Formula, System, Theory, Remark, Surface stress along the 5.11 Å cell edge (tensile positive) [N/m], "Surface stress f⊥ (perpendicular to the 5.11 Å cell edge, positive for tension) [N/m]", Absolute in-plane shear surface stress parallel to the 5.11 Å cell edge [N/m]
a free-standing (011) film of 4 cation layers cut from monoclinic (P21/c) Hf0.5Zr0.5O2, "Hf and Zr in alternate planes, bare", r²SCAN+rVV10, not checked against measurements, -2.15, 1.60, 0.47